First-principles data

Within r2SCAN on r2SCAN+rVV10 geometries, a surface Cu atom (bonded to 9 Cu, and to O of the adsorbate; 0.1 Å above the adsorbate-free surface's top heavy atom; one of 3 alike) beside reacted N2O (split into N2 (on Cu) and O (on Cu)) on bare (111)-oriented copper surface (θ = 1.14 nm⁻²) (remark: other products may be lower) is found to have a Bader charge of Cu (ground state) of 0.24 e and a Bader charge of Cu (with the core hole, counting its charge) of 0.71 e.